{"formula": "short-circuited metal-ferroelectric-metal stack of orthorhombic Pca2_1 ZrO₂(001) with SrO-terminated SrVO₃(001) on both sides", "case": "8 cation planes thick, cubic perovskite SrVO3 strained to fit the film, abrupt single-domain model, polarization counted from cubic fluorite", "xc": "LDA on r2SCAN+rVV10 geometries", "remark": "the same calculation in HSE06 missed its lab check; the electrode is strained by up to 6.3%; sensitive to spin", "EC − EF at the interface that the polarisation points away from [eV]": 1.20, "conduction-band offset from the electrode Fermi level (P toward the interface) [eV]": 1.78, "hole Schottky barrier height with polarization pointing away from the interface [eV]": 2.59, "hole injection barrier at the electrode to which the polarization points [eV]": 2.01}
{"formula": "shorted capacitor of tetragonal (P4mm) PbTiO₃ (001) on SrO-ended SrRuO₃(001) and under Pd(001)", "case": "17 cation planes thick, ending in TiO2, cubic perovskite SrRuO3 and fcc Pd strained to fit the film, abrupt single-domain model, polarized toward the top interface", "xc": "TASK on r2SCAN+rVV10 geometries", "remark": "the same calculation in HSE06 missed its lab check; sensitive to spin; a band edge is near the Fermi level in r2SCAN+rVV10, so carriers may spill into the film", "EC − EF at the interface that the polarisation points away from [eV]": 1.67, "conduction-band offset from the electrode Fermi level (P toward the interface) [eV]": 0.12, "hole Schottky barrier height with polarization pointing away from the interface [eV]": 0.76, "hole injection barrier at the electrode to which the polarization points [eV]": 2.30}
{"formula": "polar Pca2_1 Hf₀.₅Zr₀.₅O₂(001) slab between the N faces of two TiN(111) electrodes shorted together", "case": "8 cation planes thick, ordered alloy, rock-salt TiN strained to fit the film, abrupt single-domain model, polarization counted from cubic fluorite, with 1 O added for each outermost cation at its top interface, polarized away from the top interface", "xc": "PBEsol with a finer k-mesh on r2SCAN+rVV10 geometries", "remark": "the same calculation in HSE06 missed its lab check; an electrode reconstructed; sensitive to spin", "EC − EF at the interface that the polarisation points away from [eV]": 3.38, "conduction-band offset from the electrode Fermi level (P toward the interface) [eV]": 3.93, "hole Schottky barrier height with polarization pointing away from the interface [eV]": 0.69, "hole injection barrier at the electrode to which the polarization points [eV]": 0.14}
{"formula": "ferroelectric Pca2_1 Hf₀.₅Zr₀.₅O₂(111) film sandwiched between Ru(0001) electrodes under short-circuit conditions", "case": "6 cation planes thick, ordered alloy, hcp Ru strained to fit the film, abrupt single-domain model, polarization counted from cubic fluorite, with Hf in place of all the outermost cations at its top interface, polarized away from the top interface", "xc": "PBEsol on r2SCAN+rVV10 geometries", "remark": "the same calculation in HSE06 missed its lab check", "EC − EF at the interface that the polarisation points away from [eV]": 1.49, "conduction-band offset from the electrode Fermi level (P toward the interface) [eV]": 1.75, "hole Schottky barrier height with polarization pointing away from the interface [eV]": 2.53, "hole injection barrier at the electrode to which the polarization points [eV]": 2.27}